Calculated properties

MgNaRbO2 [C2/c] was studied in r2SCAN+D3(BJ), where its lowest optical phonon at the zone centre (negative if imaginary) equals 64.38 cm⁻¹, its mean electronic relative permittivity equals 2.839 and its long-wavelength refractive index (mean over directions) equals 1.685.
ZrSiO4 [P63mc] was studied in PBEsol, where its lowest optical phonon at the zone centre (negative if imaginary) equals 20.16 cm⁻¹.
Within CHGNet 0.3.0 (machine-learned potential), Na2GeN2 [I4/mmm] (biaxial ε_∥ = +1.5%, (100) plane) is found to have a lowest optical phonon at the zone centre (negative if imaginary) of -186.2 cm⁻¹.
CuRh5 [P4/mmm] (external pressure of 8 GPa) was studied in PET-OMat-S (machine-learned potential), where its lowest optical phonon at the zone centre (negative if imaginary) equals 95.75 cm⁻¹.
sphalerite-type CdSe (-3% biaxial (110) strain at constant perpendicular cell length) was studied in r2SCAN, where its lowest optical phonon at the zone centre (negative if imaginary) equals 179.6 cm⁻¹.
3R-GaSe (+1.6% [11-20] uniaxial strain, lateral dimensions fixed) was studied in HSE06+D3, where its lowest optical phonon at the zone centre (negative if imaginary) equals 58.27 cm⁻¹.
AcNaSbH [P-6m2] (+2% [0001] uniaxial strain) was studied in SevenNet-l3i5+D3(BJ) (machine-learned potential), where its lowest optical phonon at the zone centre (negative if imaginary) equals 24.32 cm⁻¹.
Within HSE06, In2Nb5Ti [I4/mmm] is found to have a lowest optical phonon at the zone centre (negative if imaginary) of 70.07 cm⁻¹.